DFT results

compound	space group	system	theory	result
MoNiP2	P63/mmc, No. 194	-	DFT (PBEsol)	lattice parameter a 3.312 Å; c lattice constant 11.05 Å; crystal density 6.855 g/cm^3; ⟨dNN⟩ 2.318 Å; min. internuclear distance 2.274 Å
TiPdZn2	P4/mmm	In substituting for Zn, 6.25% In	DFT (PBEsol)	lattice parameter a 3.016 Å; c lattice constant 6.428 Å; average distance from the dopant site to its 13 nearest neighbors 2.850 Å; per-atom volume change ΔV/V0 1.565 %